Simulation summary

DFT (r2SCAN) gives Ge3 Lu1 O9 Rb3 (space group P212121, #19) a density of 4.52 g cm⁻³ and a cohesive energy (E_coh) of 4.94 eV/atom.
optB86b-vdW predicts that CuHg2Cl2 (space group P-4m2) has a density of 7.03 g cm⁻³, an energy relative to competing phases of 119 meV atom⁻¹ and a density of states at the Fermi energy of 0.61 per eV per atom.
r²SCAN+rVV10 predicts that O4 Os1 Sn3 W1 (space group R3m, #160) has a density of 8.75 g cm⁻³, an energy relative to competing phases of 150 meV atom⁻¹ and a cohesive energy (E_coh) of 5.55 eV/atom.
r²SCAN+rVV10 gives Mo2 Se1 (space group P4/nmm, #129) a density of 8.56 g cm⁻³, an energy relative to competing phases of 240 meV atom⁻¹, a cohesive energy (E_coh) of 5.04 eV/atom and a density of states at the Fermi energy of 0.64 per eV per atom.
DFT-PBEsol gives TiWP2 (space group P63/mmc) a density of 8.46 g cm⁻³ and a density of states at the Fermi energy of 0.42 per eV per atom.
r²SCAN+rVV10 predicts that Sn1 Te3 Tl4 (space group I4/mcm, #140) has a density of 8.58 g cm⁻³, an energy relative to competing phases of -2 meV atom⁻¹ and a cohesive energy (E_coh) of 2.86 eV/atom. In experiments on it, the density is 8.65 g/cm³ (tetragonal, calculated from lattice parameters, X-ray density).
r²SCAN+U gives Ba2 Ni1 O6 Pd1 (space group P-3m1, #164) a density of 6.32 g cm⁻³ and an energy relative to competing phases of 14 meV atom⁻¹.
DFT (r2SCAN) gives Cs2 F6 Sn1 (space group P-3m1, #164) a density of 4.78 g cm⁻³, an energy relative to competing phases of -66 meV atom⁻¹ and a cohesive energy (E_coh) of 4.12 eV/atom.